DFT results

At the r²SCAN-D4/SMD//B3LYP-D4 with no outer waters level, the aqueous conversion of [Ti(C4H6NO4)(OH)3(H2O)] (distorted octahedral, singlet, ligand bound by 1 amine N and 1 carboxyl O, protonated at carboxyl O) to [Ti(C4H5NO4)(OH)2(H2O)] (octahedral, singlet, ligand bound by 1 amine N and 2 carboxyl O) (balanced by liquid water; ligand, in any protonation state: L-aspartate) (remark: not checked against measurements) shows a standard Gibbs energy change at 25 °C of -17.0 kJ/mol. According to r²SCAN + T-matrix and Boltzmann transport, O_Si in silicon-I (charge -1, 1 unpaired electron, O relaxed off the site, like an interstitial beside a vacancy, no free-carrier scattering, 1e20 defects/cm³) (remark: this method missed its lab check on dopants that give free carriers; leaves out scattering by the defect's spin or reorientation) has a mean phonon-defect scattering rate from the force-constant change alone (1 THz) of 0.39 ns⁻¹, a mean phonon-defect scattering rate from the force-constant change alone (1.5 THz) of 2.6 ns⁻¹, a mean phonon-defect scattering rate from the force-constant change alone (2 THz) of 14 ns⁻¹, a mean phonon-defect scattering rate from the force-constant change alone (3 THz) of 220 ns⁻¹, a mean phonon-defect scattering rate from the force-constant change alone (4 THz) of 160 ns⁻¹ and a mean phonon-defect scattering rate from the force-constant change alone (6 THz) of 160 ns⁻¹. According to r²SCAN+rVV10, MoOF4 adsorbed on model native oxide of Mo: a-MoO3, 4.1 OH nm⁻² (1.46 nm² cell) (remark: not checked against measurements; one patch of a glass that a learned potential made) has a molecular adsorption energy (negative if bound) of -1.07 eV. At the RPBE//rev-vdW-DF2 level, the reaction Ir(cod)Cp(g) + 13 HCOOH(g) → Ir(s) + 26 CO(g) + 43/2 H2(g) (cod: 1,5-cyclooctadiene) (remark: this method missed its lab check, putting depositions too far uphill) shows an electronic reaction energy of 26.73 eV, a reaction free energy with each gas at 1 bar (200 °C) of -1.31 eV, a reaction free energy with each gas at 1 bar (300 °C) of -5.99 eV and a reaction free energy with each gas at 1 bar (400 °C) of -10.70 eV. At the HSE level, Vac_Si in β-silicon carbide (in its lowest form at each charge) (remark: the same atoms are lower as another defect; the spin is unsure; a charge isn't stable at this strain; not checked against measurements) shows a transition level above the valence band top at +2% biaxial strain in the (001) plane in the most favourable orientation (+1/0) of -0.082 eV. At the PW6B95-D3(BJ)//ωB97X-D3(BJ) level, the gas-phase reaction Al(CH3CH(CH3)O)(CH3)2 + Si(OCH3)(OSiH3)3 → Al(CH3CH(CH3)O)(CH3O)(CH3) + Si(CH3)(OSiH3)3 (second reactant: a molecular model of a methoxy group; surface modeled: silica) (remark: not checked against measurements) shows a reaction enthalpy at 298 K of -30.9 kJ/mol. At the optB88-vdW//rev-vdW-DF2 level, MoHCl3 adsorbed on Mo(110) (remark: the same calculation in rev-vdW-DF2 missed its lab check; some starts fell apart, so it may be short-lived) shows a formation energy (against Mo(s), HCl(g) and H2(g)) of -5.22 eV. At the r²SCAN+rVV10 level, an N atom (in C11H24HfN3; bonded to 2 C and Hf; one of 2 alike) of reacted HfCp(NMe2)3 (split into C9H17HfN2 (on O) and C2H7N (with H from the slab, with no bond to the surface)) on amorphous HfO2 with 6.7 OH per nm² (coverage 0.84 per nm²) (remark: one small patch, and a learned potential made the glass; other products may be lower) shows a bond length N-C of 1.45 Å, a bond length N-Hf of 2.09 Å and a height above the adsorbate-free surface's top heavy atom of 1.5 Å. According to rev-vdW-DF2, CH3CH(C)NCHCNCCH2 adsorbed on the Ni (111) facet (remark: this method missed its lab check) has a formation energy (against CH4(g), NH3(g) and H2(g)) of 8.95 eV. At the DD-PBE0 on HSE06 geometries level, Mg on Al's site in α-Al2O3 (space group R-3c) (charge +1, spin 1, about C1 symmetry, nucleus: Al with 6 O at 1.83 to 1.99 Å, 6.31 Å from the atom with the most spin) (remark: the isotropic part lacks core polarization) shows an isotropic ²⁷Al hyperfine coupling a of -12.3 MHz and an axial ²⁷Al hyperfine coupling b (A∥ = a + 2b) of 0.48 MHz. At the r²SCAN+rVV10 level, the C11b MoSi2(110) / one sheet of graphene / C11b MoSi2(110) junction (listed from the bottom up, matched at 4:13:4 surface cells, strained by up to 1.1%, each crystal's close-packed rows turned from the last one's by 16° then 16°, taking the sheet's zigzag rows) (remark: an idealized interface) shows an interlayer spacing (between the graphene and the upper MoSi2) of 3.30 Å, a shortest C-Si distance (between the graphene and the upper MoSi2) of 3.29 Å and a shortest C-Mo distance (between the graphene and the upper MoSi2) of 3.27 Å. According to PBEsol ΔSCF on r²SCAN+rVV10 geometries, an S atom (bonded to 2 C, and to Rh of the surface) of intact adsorbed thiophene on bare Rh(111) (coverage 1.01 per nm²) (remark: not checked against measurements; at best metastable, as a reacted form is lower) has a core-level S 2p3/2 binding-energy shift (relative to S bonded to 2 C in gaseous thiophene, after adding the adsorbate-free surface's work function) of -1.01 eV. According to LAK on r²SCAN geometries, an O atom (bonded to 2 In and 2 Zn at 1.92 to 2.30 Å) in a-InGaZnO (In:Ga:Zn = 2:2:1) (defect-free, quenched sample 8) (remark: such values missed their lab check; a learned potential made the glass) has a quadrupole coupling C_Q of ¹⁷O of 2.39 MHz. According to DD-RSH-CAM, La_Zr in ordered Hf0.5Zr0.5O2 (space group Cmmm) (remark: a lower state may be missing; the carriers may be the host's own; a charge may not be stable; a further charge may be stable; this method missed its lab check) has a highest stable charge of 1 e. According to CCSD(T) with measured sublimation enthalpies and rev-vdW-DF2's formation energy of the solid, the reaction TiCpCl3(g) + 10 SiHCl3(g) → TiSi2(s) + 7 SiCl4(g) + SiCl2(g) + 5/2 C2H4(g) + H2(g) + 3 HCl(g) has a reaction enthalpy at 298 K of 4.20 eV. According to transition-state theory on rev-vdW-DF2//r²SCAN+rVV10, the etch step *OH + *OH → *O + H2O(g) (H2O forming from OH and a neighbouring OH; once the site has reacted with 2 HCl) on bare (100) facet of NiO (1.38 nm² cell) (remark: not checked against measurements; no Hubbard U; the initial surface may have a lower form) has a log10 of the rate constant of crossing the barrier in s⁻¹ (25 °C) of -0.1, a log10 of the rate constant of crossing the barrier in s⁻¹ (250 °C) of 5.6 and a log10 of the rate constant of crossing the barrier in s⁻¹ (600 °C) of 8.6. According to HSE06 on r²SCAN geometries, an O atom (bonded to 1 Ga and 2 Zn; 3.46 Å from the defect) at interstitial H (charge +1; as a hydroxyl; nearest metals Zn at 2.5 Å, Zn at 2.7 Å, Zn at 2.8 Å, Ga at 2.8 Å and Ga at 3.1 Å) in amorphous Ga-Zn oxide (Ga:Zn = 1:2) (remark: such values missed their lab check; a learned potential made the glass; includes a lasting rearrangement of the glass) has a quadrupole coupling C_Q of ¹⁷O of 3.22 MHz. At the PBEsol + Kubo-Greenwood level, randomly placed Al atoms on Cu sites in copper (space group Fm-3m) (2.9 per 100 lattice sites, atoms at rest, averaged over directions) (remark: not checked against measurements) shows a residual resistivity of 2.7 μΩ cm and a residual resistivity per defect concentration of 0.94 μΩ cm per % of sites. According to HSE, RuSb (space group Pnma) (r2SCAN structure, axes b < a < c) has a product ρλ of resistivity and mean free path (constant mean free path, along a) of 16.6 ×10⁻¹⁶ Ω m², a product ρλ of resistivity and mean free path (constant mean free path, along b) of 9.75 ×10⁻¹⁶ Ω m², a product ρλ of resistivity and mean free path (constant mean free path, along c) of 15.9 ×10⁻¹⁶ Ω m² and a product ρλ of resistivity and mean free path (constant mean free path, from the conductivity's mean over directions) of 13.3 ×10⁻¹⁶ Ω m². At the transition-state theory on r²SCAN+rVV10 level, a single Pt atom adsorbed on clean GaN(10-10) (remark: this method missed its lab check on barriers) shows a rate per path of hopping in the second easiest direction (25 °C) of 2.2e-13 s⁻¹, a rate per path of hopping in the second easiest direction (100 °C) of 2.4e-08 s⁻¹, a rate per path of hopping in the second easiest direction (250 °C) of 0.013 s⁻¹ and a rate per path of hopping in the second easiest direction (400 °C) of 19 s⁻¹. According to r²SCAN+rVV10//rev-vdW-DF2, the cyclo-CH2CH2CH2CH2CH adsorption structure on RhAl(110) with Al/Rh surface termination (remark: the same calculation in rev-vdW-DF2 missed its lab check) has a formation energy (against CH4(g) and H2(g)) of 4.22 eV. At the rev-vdW-DF2 level, the transition state for diffusion of O into the Nb(110) surface (1.6 O atoms/nm², between its most stable site up to 2.15 Å deep and that 2.15 to 4.3 Å deep) shows a largest displacement of a host atom of 0.44 Å and a strain energy of the host lattice of 0.97 eV. At the LAK on r²SCAN geometries level, a Ga atom (bonded to 6 O; to 5 O without the defect; 3.51 Å from the defect) at interstitial H (charge -1; as H on metal; nearest metals Ga at 1.6 Å, Zn at 1.7 Å, Ga at 3.1 Å, Ga at 3.1 Å and Ga at 3.1 Å) in amorphous InGaZnO4 of low density (5.53 g/cm³) (remark: such values missed their lab check; a learned potential made the glass; usually not the lowest form at this charge; the sign means little, as η is near 1) shows a quadrupole coupling C_Q of ⁷¹Ga of -18.3 MHz. According to r²SCAN, the Σ9 (221)[1-10] symmetric tilt grain boundary in fluorite CoSi2 (remark: not checked against measurements) has a grain boundary energy of 0.974 J/m² and an excess volume per area of 0.09 Å.